Ag3AsS4 (space group Pmn21) by the study of doping limits (r2SCAN, against HSE06's band edges) → n-type doping limit below the conduction-band bottom 0.38 eV
monoclinic AlAsGa<sub>2</sub>Te<sub>3</sub> (space group Cc) by HSE06 → calculated least direct gap 1.53 eV, calculated band gap with spin-orbit coupling 1.20 eV
tetragonal AlZn<sub>2</sub>Zr<sub>2</sub> (space group I4/mmm) by r2SCAN → net moment 0.0 μB per atom
monoclinic Ca<sub>4</sub>MnO<sub>5</sub>(101) surface (space group C2/m) by r2SCAN+U → surface energy 0.8 J/m²
hexagonal C<sub>3</sub>Nb<sub>4</sub>Si(10-12) surface (space group P6<sub>3</sub>/mmc) by r2SCAN → surface energy 2.2 J/m²
tetragonal Co<sub>9</sub>Ga<sub>4</sub>Nd (space group I4/mcm) by r2SCAN → energy of formation -0.2 eV per atom
triclinic Ag<sub>8</sub>Hg<sub>3</sub>Se<sub>16</sub>Sn<sub>4</sub>W (space group P1) by r2SCAN+rVV10 → volume 27 Å³ per atom
tetragonal Al<sub>5</sub>HfNi<sub>2</sub>(001) surface (space group I4/mmm), treated as non-magnetic by r2SCAN → surface energy 2.0 J/m²
monoclinic S<sub>3</sub>Ti (space group P2<sub>1</sub>/m) by HSE06+D3 → calculated least direct gap 1.10 eV, density 3.45 g/cm³, energy above competing phases -50 meV/atom [measured: band gap 1.3 eV, density 3.22 g/cm³ (pycnometry)]
trigonal BaCa<sub>2</sub>Cl<sub>6</sub> (space group P-31m) by r2SCAN+rVV10 → volume 31 Å³ per atom
orthorhombic CdO<sub>6</sub>PtRh<sub>2</sub> (space group Cmmm) by r2SCAN → largest atomic moment 0.34 μB, magnetisation 0.15 T, size of the spin polarisation at Fermi level 62 %, lead of parallel spins over the best other order 11 meV per magnetic atom
hexagonal Al<sub>3</sub>Cu<sub>2</sub>Eu(10-10) surface (space group P6/mmm) by r2SCAN (remark: on the EuAl side of (10−10), next to Al, Cu and Eu) → energy of N2's fragments side by side in r2SCAN -1.48 eV
orthorhombic La<sub>2</sub>NiSi(001) surface (space group Amm2) by BEEF-vdW, on RPBE's structures (remark: relaxed again to a c axis 11% longer than its try's) → adsorption energy of H by BEEF-vdW -0.71 eV, adsorption energy of S by BEEF-vdW -3.56 eV, adsorption energy of H less that of S by BEEF-vdW 2.85 eV
rhombohedral NaO<sub>2</sub>Tb (space group R-3m) by r2SCAN (remark: 4f levels left out) → calculated band gap 5.0 eV
cubic CrCu<sub>3</sub>Te<sub>4</sub> (space group P-43m) by r2SCAN → bulk modulus 30 GPa
tetragonal Al<sub>2</sub>ScZr<sub>9</sub>(001) surface (space group P4/mmm) by r2SCAN → surface energy 1.5 J/m²